{"compound": "CoNiPt2", "space_group": "P-1", "method": "r2SCAN meta-GGA", "mean density of states in a window of roughly ±0.2 eV centred on E_F [states/eV per atom]": 0.773, "spin polarization near the Fermi level [%]": -64.01, "largest atomic spin magnetic moment [μB]": 2.209}
{"compound": "intermetallic Ta₃CoBi", "space_group": "P2₁/m, no. 11", "system": "at the lattice parameters of Zr₃CoBi", "method": "DFT-LDA", "mean density of states in a window of roughly ±0.2 eV centred on E_F [states/eV per atom]": 0.924}
{"compound": "Ni4Co2AuIn3", "space_group": "Pm", "system": "-0.75% biaxial strain in the (001) plane", "method": "DFT (PBEsol)", "mean density of states in a window of roughly ±0.2 eV centred on E_F [states/eV per atom]": 1.062, "spin polarization near the Fermi level [%]": -54.71, "largest atomic spin magnetic moment [μB]": 1.833, "energy difference ΔE with respect to the unstrained lattice [meV atom⁻¹]": 0.647, "⟨σ_∥⟩ (tension positive) [GPa]": -0.969}
{"compound": "tantalum molybdenum carbide (Ta₂Mo₄C₃)", "space_group": "C2/m, no. 12", "system": "C2/m-ordered, unlike-pair fraction 44%", "method": "r2SCAN meta-GGA", "mean density of states in a window of roughly ±0.2 eV centred on E_F [states/eV per atom]": 0.430, "configurational energy relative to the ordered C2/m structure containing 50% unlike pairs [meV atom⁻¹]": 17.09}
{"compound": "intermetallic Y₂Ir₆Al", "space_group": "C2/m, no. 12", "system": "at the lattice parameters of Y₂Pt₆Al", "method": "SG4", "mean density of states in a window of roughly ±0.2 eV centred on E_F [states/eV per atom]": 0.739}
{"compound": "NbNi3Te4", "space_group": "P-43m", "method": "DFT (PBEsol)", "mean density of states in a window of roughly ±0.2 eV centred on E_F [states/eV per atom]": 1.094}
{"compound": "Sc₆BC", "space_group": "P2/m, no. 10", "system": "under biaxial strain of +0.8% in the (001) plane", "method": "r2SCAN meta-GGA", "mean density of states in a window of roughly ±0.2 eV centred on E_F [states/eV per atom]": 1.063, "energy difference ΔE with respect to the unstrained lattice [meV atom⁻¹]": 1.278, "⟨σ_∥⟩ (tension positive) [GPa]": 1.301}
{"compound": "BaCu3O4", "space_group": "Cmmm", "system": "-2.25% uniaxial strain along [100], other dimensions held", "method": "r2SCAN meta-GGA", "remark": "doubtful: the run may have ended in a false, metastable or unconverged electronic or spin state", "mean density of states in a window of roughly ±0.2 eV centred on E_F [states/eV per atom]": 0.365, "largest atomic spin magnetic moment [μB]": 0.011, "energy difference ΔE with respect to the unstrained lattice [meV atom⁻¹]": 47.58, "uniaxial stress (tension positive) [GPa]": -5.016}
{"compound": "TiSe2", "space_group": "P63/mmc", "method": "r2SCAN+D3(BJ)", "mean density of states in a window of roughly ±0.2 eV centred on E_F [states/eV per atom]": 0.281, "arithmetic mean of the Voigt and Reuss shear moduli [GPa]": 20.46, "E_VRH [GPa]": 52.77, "E − E_1T [meV atom⁻¹]": 139.8, "ν_VRH": 0.289}
{"compound": "beta-MnNi", "system": "under biaxial strain of +0.5% in the (001) plane", "method": "DFT-LDA", "mean density of states in a window of roughly ±0.2 eV centred on E_F [states/eV per atom]": 0.965, "average v_F [10⁵ m/s]": 2.997, "spin polarization near the Fermi level [%]": -40.57, "largest atomic spin magnetic moment [μB]": 3.276, "magneto-crystalline anisotropy energy per atom (positive values indicate an easy axis) [meV atom⁻¹]": 0.016, "magnetocrystalline anisotropy energy density (positive for an easy axis) [MJ/m³]": 0.222}
{"compound": "Ti₃S₃Se₂Te", "space_group": "P3m1, no. 156", "method": "rev-vdW-DF2", "mean density of states in a window of roughly ±0.2 eV centred on E_F [states/eV per atom]": 0.704}
{"compound": "YGe3", "space_group": "Cmcm", "method": "DFT-LDA", "mean density of states in a window of roughly ±0.2 eV centred on E_F [states/eV per atom]": 0.326}
{"compound": "intermetallic Ti₂PdCuGa₄", "space_group": "Amm2, no. 38", "system": "at the lattice parameters of Ti₂PdAuGa₄", "method": "MGGAC", "mean density of states in a window of roughly ±0.2 eV centred on E_F [states/eV per atom]": 0.612}
{"compound": "intermetallic Ru₅RhPt₂", "space_group": "P3m1, no. 156", "system": "+2.25% uniaxial strain parallel to [11-20]", "method": "mBEEF", "mean density of states in a window of roughly ±0.2 eV centred on E_F [states/eV per atom]": 1.005}
{"compound": "intermetallic TiFe₃Al₂", "space_group": "P4/mmm, no. 123", "system": "under biaxial strain of -3.6% in the (001) plane", "method": "MN15-L", "remark": "doubtful", "mean density of states in a window of roughly ±0.2 eV centred on E_F [states/eV per atom]": 0.818, "spin polarization near the Fermi level [%]": -66.93, "largest atomic spin magnetic moment [μB]": 2.506}
{"compound": "intermetallic NbNi₄", "space_group": "R-3m, no. 166", "method": "WC", "mean density of states in a window of roughly ±0.2 eV centred on E_F [states/eV per atom]": 1.556, "spin polarization near the Fermi level [%]": -54.51, "largest atomic spin magnetic moment [μB]": 0.616}
{"compound": "intermetallic CrNi₅", "space_group": "P4/mmm, no. 123", "method": "PBEsol+SOC", "mean density of states in a window of roughly ±0.2 eV centred on E_F [states/eV per atom]": 1.550, "largest atomic spin magnetic moment [μB]": 0.594, "max. abs. orbital moment on a single atom [μB]": 0.043}
{"compound": "Nb5Ni", "space_group": "Cmmm", "system": "-1% uniaxial strain along [001]", "method": "SOGGA", "mean density of states in a window of roughly ±0.2 eV centred on E_F [states/eV per atom]": 1.020}
{"compound": "TaSn2S3Se3", "space_group": "P3m1", "method": "r2SCAN+D3(BJ)", "mean density of states in a window of roughly ±0.2 eV centred on E_F [states/eV per atom]": 0.257}
{"compound": "lutetium nickel carbide (LuNiC₂)", "space_group": "P4/nmm, no. 129", "system": "at the lattice parameters of ScNiC₂", "method": "DFT (PBEsol)", "mean density of states in a window of roughly ±0.2 eV centred on E_F [states/eV per atom]": 0.400, "arithmetic mean of the Voigt and Reuss shear moduli [GPa]": 130.1, "E_VRH [GPa]": 334.0, "single-crystal elastic constant C11 [GPa]": 407.1, "single-crystal elastic constant C12 [GPa]": 217.2, "single-crystal elastic constant C13 [GPa]": 139.2}
{"compound": "intermetallic CuAuSn₆", "space_group": "R-3, no. 148", "method": "HSE06 hybrid DFT", "mean density of states in a window of roughly ±0.2 eV centred on E_F [states/eV per atom]": 0.423}
{"compound": "calcium nickel tin carbide (Ca₂Ni₆SnC)", "space_group": "R-3m, no. 166", "method": "DFT (PBEsol)", "mean density of states in a window of roughly ±0.2 eV centred on E_F [states/eV per atom]": 0.512}
{"compound": "hafnium tungsten nitride (HfW₃N₂)", "space_group": "P4mm, no. 99", "method": "r2SCAN+SOC", "mean density of states in a window of roughly ±0.2 eV centred on E_F [states/eV per atom]": 0.297}
{"compound": "Ba2SrGaO", "space_group": "P4/mmm", "method": "DFT (PBEsol)", "mean density of states in a window of roughly ±0.2 eV centred on E_F [states/eV per atom]": 0.706, "arithmetic mean of the Voigt and Reuss shear moduli [GPa]": 22.30, "E_VRH [GPa]": 56.08, "single-crystal elastic constant C11 [GPa]": 67.00, "single-crystal elastic constant C12 [GPa]": 14.91, "single-crystal elastic constant C13 [GPa]": 28.62}